Calculated properties

| crystal | space group | case | method | result |
|---|---|---|---|---|
| HfBa₂O₄ | I4/mmm | spin polarisation off | r2SCAN+rVV10 | computed minimum direct energy gap 3.96 eV |
| antifluorite Ca₂Ge | - | - | HSE06 | computed minimum direct energy gap 1.08 eV; bandgap calculated with spin–orbit coupling (SOC) 0.99 eV |
| AlCsO₂ | Fd-3m | - | HSE06+D3 | computed minimum direct energy gap 6.36 eV; bandgap calculated with spin–orbit coupling (SOC) 6.35 eV; D_calc 4.87 g/cc; energy relative to the most stable decomposition products -157 meV/atom |
| InMg₂AgTe₄ | I-42m | - | HSE06 | computed minimum direct energy gap 2.05 eV |